Calculated properties

amorphous 60.1HfO₂·25.9TiO₂·10.4SiO₂·3.6Ta₂O₅ by r2SCAN+rVV10 (remark: a learned potential made the glass) → material density 7.412 g/cc, Young's modulus (Y) 132 GPa, average cation coordination 5.95, average nearest-neighbor bond length 2.028 Å, formation energy relative to the pure elements -3.48 eV atom⁻¹
amorphous Si56Al25Zr19 oxynitride with 24% N by r2SCAN+rVV10 (remark: a learned potential made the glass) → material density 3.353 g/cc, Young's modulus (Y) 124 GPa, average cation coordination 4.41, average nearest-neighbor bond length 1.814 Å, formation energy relative to the pure elements -2.62 eV atom⁻¹
a-(Y₂O₃)₀.₅₇(Sc₂O₃)₀.₄₃ by r2SCAN+rVV10 (remark: a learned potential made the glass) → material density 4.630 g/cc, Young's modulus (Y) 120 GPa, average cation coordination 6.04, average nearest-neighbor bond length 2.215 Å, formation energy relative to the pure elements -3.81 eV atom⁻¹
amorphous 38.5Al₂O₃·46.2SiO₂·15.4Li₂O by r2SCAN+rVV10 (remark: a learned potential made the glass) → material density 2.659 g/cc, Young's modulus (Y) 95.3 GPa, average cation coordination 4.15, average nearest-neighbor bond length 1.789 Å, formation energy relative to the pure elements -3.03 eV atom⁻¹
amorphous 85.7TiO₂·8.6Nb₂O₅·5.7Al₂O₃ by r2SCAN+rVV10 (remark: a learned potential made the glass) → material density 3.997 g/cc, Young's modulus (Y) 117 GPa, average cation coordination 5.57, average nearest-neighbor bond length 1.934 Å, formation energy relative to the pure elements -3.20 eV atom⁻¹
a-(ZrO₂)₀.₈₆(TiO₂)₀.₁₄ by r2SCAN+rVV10 (remark: a learned potential made the glass) → material density 5.191 g/cc, Young's modulus (Y) 137 GPa, average cation coordination 6.36, average nearest-neighbor bond length 2.105 Å, formation energy relative to the pure elements -3.61 eV atom⁻¹
a-(In₂O₃)₀.₄₃₉(ZnO)₀.₄₁₇(SnO₂)₀.₁₄₄ by r2SCAN+rVV10 (remark: a learned potential made the glass) → material density 6.563 g/cc, Young's modulus (Y) 108 GPa, average cation coordination 5.29, average nearest-neighbor bond length 2.114 Å, formation energy relative to the pure elements -1.72 eV atom⁻¹
amorphous Hf36Al33Zr31 oxide by r2SCAN+rVV10 (remark: a learned potential made the glass) → material density 6.523 g/cc, Young's modulus (Y) 152 GPa, average cation coordination 5.98, average nearest-neighbor bond length 2.043 Å, formation energy relative to the pure elements -3.54 eV atom⁻¹
a-Ge₁₁Sb₁₀Te₆₅Se₁₄ by r2SCAN+rVV10 (remark: a learned potential made the glass) → material density 5.432 g/cc, Young's modulus (Y) 18.1 GPa, mean number of nearest neighbours 2.47, average nearest-neighbor bond length 2.720 Å, formation energy relative to the pure elements 0.0221 eV atom⁻¹
amorphous Si82Ti18 oxide by r2SCAN+rVV10 (remark: a learned potential made the glass) → material density 2.422 g/cc, Young's modulus (Y) 64.0 GPa, average cation coordination 4.07, average nearest-neighbor bond length 1.658 Å, formation energy relative to the pure elements -3.02 eV atom⁻¹
amorphous 57.1ZnO·16.1In₂O₃·18.6ZrO₂·8.1Ga₂O₃ by r2SCAN+rVV10 (remark: a learned potential made the glass) → material density 5.879 g/cc, Young's modulus (Y) 106 GPa, average cation coordination 4.96, average nearest-neighbor bond length 2.053 Å, formation energy relative to the pure elements -2.07 eV atom⁻¹
amorphous 48.8HfO₂·34.9ZrO₂·16.3La₂O₃ by r2SCAN+rVV10 (remark: a learned potential made the glass) → material density 7.269 g/cc, Young's modulus (Y) 115 GPa, average cation coordination 6.58, average nearest-neighbor bond length 2.232 Å, formation energy relative to the pure elements -3.73 eV atom⁻¹
a-(In₂O₃)₀.₆₃(Ga₂O₃)₀.₃₇ by r2SCAN+rVV10 (remark: a learned potential made the glass) → material density 6.357 g/cc, Young's modulus (Y) 108 GPa, average cation coordination 5.24, average nearest-neighbor bond length 2.072 Å, formation energy relative to the pure elements -1.86 eV atom⁻¹
amorphous Co89P11 by r2SCAN (remark: a learned potential made the glass) → material density 8.479 g/cc, mean number of nearest neighbours 12.4, average nearest-neighbor bond length 2.497 Å, formation energy relative to the pure elements 0.00139 eV atom⁻¹
a-Ge₂₇Si₁₃Te₆₀ by a learned potential → mass density ρm 4.878 g/cc, atomic number density 29.43 atoms/nm³, mean number of nearest neighbours per atom 2.838
a-Ge₂₂Si₁₁Te₂₂.₁S₄₄.₉ by a learned potential → mass density ρm 3.247 g/cc, atomic number density 31.71 atoms/nm³, mean number of nearest neighbours per atom 2.678
amorphous Ge11Ag6Te83 by r2SCAN+rVV10 (remark: a learned potential made the glass) → material density 5.904 g/cc, Young's modulus (Y) 23.0 GPa, mean number of nearest neighbours 2.77, average nearest-neighbor bond length 2.811 Å, formation energy relative to the pure elements 0.0888 eV atom⁻¹
a-Si₀.₇₂Ta₀.₁₇Y₀.₁₁O₁.₂₃₆N₀.₅₃ by a learned potential → mass density ρm 3.866 g/cc, atomic number density 73.19 atoms/nm³, mean coordination of the cations 4.445
amorphous W60B40 by r2SCAN (remark: a learned potential made the glass) → material density 15.72 g/cc, mean number of nearest neighbours 11.4, average nearest-neighbor bond length 2.585 Å, formation energy relative to the pure elements 0.0279 eV atom⁻¹
a-La₀.₇₇Zr₀.₂₃O₁.₄₉₇N₀.₀₇₉ by r2SCAN+rVV10 (remark: a learned potential made the glass) → material density 6.060 g/cc, Young's modulus (Y) 85.2 GPa, average cation coordination 6.36, average nearest-neighbor bond length 2.398 Å, formation energy relative to the pure elements -3.57 eV atom⁻¹
Co₆₀Y₉Si₂₀B₁₁ metallic glass by r2SCAN (remark: a learned potential made the glass) → material density 6.945 g/cc, mean number of nearest neighbours 11.6, average nearest-neighbor bond length 2.544 Å, formation energy relative to the pure elements -0.192 eV atom⁻¹
a-Ge₂₃P₉Se₆₈ by r2SCAN+rVV10 (remark: a learned potential made the glass) → material density 4.038 g/cc, Young's modulus (Y) 14.9 GPa, mean number of nearest neighbours 2.55, average nearest-neighbor bond length 2.360 Å, formation energy relative to the pure elements -0.135 eV atom⁻¹
amorphous 38.5Ga₂O₃·15.4In₂O₃·27.7ZnO·18.5SnO₂ by r2SCAN+rVV10 (remark: a learned potential made the glass) → material density 5.842 g/cc, Young's modulus (Y) 114 GPa, average cation coordination 4.85, average nearest-neighbor bond length 1.991 Å, formation energy relative to the pure elements -1.86 eV atom⁻¹
a-Ge₃₃As₁₂Se₅₅ by r2SCAN+rVV10 (remark: a learned potential made the glass) → material density 4.436 g/cc, Young's modulus (Y) 20.7 GPa, mean number of nearest neighbours 2.77, average nearest-neighbor bond length 2.415 Å, formation energy relative to the pure elements -0.140 eV atom⁻¹
a-Ge₃₈Sb₂₇Te₃₅ by r2SCAN+rVV10 (remark: a learned potential made the glass) → material density 5.683 g/cc, Young's modulus (Y) 33.1 GPa, mean number of nearest neighbours 3.12, average nearest-neighbor bond length 2.721 Å, formation energy relative to the pure elements 0.0946 eV atom⁻¹
a-Ge₅Si₂₁Te₁₀Se₆₄ by r2SCAN+rVV10 (remark: a learned potential made the glass) → material density 3.815 g/cc, Young's modulus (Y) 12.5 GPa, mean number of nearest neighbours 2.53, average nearest-neighbor bond length 2.351 Å, formation energy relative to the pure elements -0.273 eV atom⁻¹
a-Si₀.₆₁La₀.₃₉O₁.₃₁₃N₀.₃₂₈ by r2SCAN+rVV10 (remark: a learned potential made the glass) → material density 4.365 g/cc, Young's modulus (Y) 84.1 GPa, average cation coordination 5.28, average nearest-neighbor bond length 2.137 Å, formation energy relative to the pure elements -2.92 eV atom⁻¹
amorphous Al62B20Si18 oxynitride with 50% N by r2SCAN+rVV10 (remark: a learned potential made the glass) → material density 2.829 g/cc, Young's modulus (Y) 170 GPa, average cation coordination 3.96, average nearest-neighbor bond length 1.759 Å, formation energy relative to the pure elements -2.04 eV atom⁻¹
amorphous 76.8SnO₂·8.1Ga₂O₃·15.1WO₃ by r2SCAN+rVV10 (remark: a learned potential made the glass) → material density 6.383 g/cc, Young's modulus (Y) 109 GPa, average cation coordination 5.64, average nearest-neighbor bond length 2.019 Å, formation energy relative to the pure elements -1.84 eV atom⁻¹
amorphous 43.5TiO₂·38.8SiO₂·17.6Nb₂O₅ by r2SCAN+rVV10 (remark: a learned potential made the glass) → material density 3.462 g/cc, Young's modulus (Y) 80.2 GPa, average cation coordination 4.84, average nearest-neighbor bond length 1.830 Å, formation energy relative to the pure elements -3.01 eV atom⁻¹
amorphous Si89Al11 oxynitride with 51% N by r2SCAN+rVV10 (remark: a learned potential made the glass) → material density 2.810 g/cc, Young's modulus (Y) 164 GPa, average cation coordination 4.00, average nearest-neighbor bond length 1.708 Å, formation energy relative to the pure elements -1.90 eV atom⁻¹
a-(Al₂O₃)₀.₈₈₇(TiO₂)₀.₁₁₃ by r2SCAN+rVV10 (remark: a learned potential made the glass) → material density 3.252 g/cc, Young's modulus (Y) 157 GPa, average cation coordination 4.69, average nearest-neighbor bond length 1.820 Å, formation energy relative to the pure elements -3.23 eV atom⁻¹